We ran optB88-vdW on BaCu2Si (Pmmn) and found that its electronic DOS in a window of about ±0.2 eV centered on the Fermi energy is 0.338 states/eV per atom.
When TeAsI (P3m1) is calculated with HSE06+D3(BJ), the calculated E_g is 1.42 eV.
When RbCu3TeSe (P3m1) is calculated with DD-r2SCANH, the calculated E_g is 2.87 eV.
When TiGe3C4 (P3m1) is calculated with DFT (PBEsol) (remark: without LO-TO splitting), the highest Γ-point phonon frequency is 756 1/cm.
We ran DFT (PBEsol) on InNiVBr6 (P312) (remark: not the ground state) and found that its aggregate shear-wave velocity V_S is 1.530 km s⁻¹ and its elastic Debye temperature θ_D is 167.7 K.
We ran DFT (PBEsol) on TiNbMoCu (F-43m) (+0.5% biaxial strain in the (001) plane) (remark: without LO-TO splitting) and found that its highest Γ-point phonon frequency is 237 1/cm.
We ran PET-MAD-S 1.6 (machine-learned potential) on KCdI2Br (P4/mmm) and found that its K_0 is 23 GPa.
We ran r2SCAN meta-GGA on W3Ir (Pm-3n) (with the lattice vectors of Cr3Ir) (remark: without LO-TO splitting) and found that its highest Γ-point phonon frequency is 403 1/cm.
We ran DFT (PBEsol) on TiPd2 (Fmmm) and found that its volume per atom is 14.9 Å³ per atom.
We ran DFT (PBEsol) on monoclinic Ga2O3 (biaxial ε_∥ = +1.2%, (100) plane) and found that its wavenumber of the lowest-lying optical phonon at the Brillouin zone centre (negative if imaginary) is 105.2 1/cm, its mean clamped-ion dielectric constant is 4.217 and its n_avg (long-wavelength limit, mean over directions) is 2.054. Measurements on unstrained Ga2O3 (C2/m) find a refractive index of 1.88 (single crystal, at 980 nm, higher of two values). Measurements on unstrained Ga2O3 (β, C2/m) find an electronic permittivity of 3.6.
When K3F2Br (Immm) (+4.5% uniaxial strain along [100]) is calculated with DFT-LDA, the mean clamped-ion dielectric constant is 2.266 and the n_avg (long-wavelength limit, mean over directions) is 1.505.
We ran HSE06 hybrid DFT on KNa2P (Fm-3m) and found that its calculated minimum direct energy gap is 1.714 eV, its hole effective mass m_h* harmonically averaged over directions is 0.380 m0, its shear modulus (VRH average) is 15.59 GPa, its isotropic Young's modulus in the Voigt–Reuss–Hill (VRH) scheme is 39.13 GPa, its C11 is 44.96 GPa and its C12 is 17.41 GPa.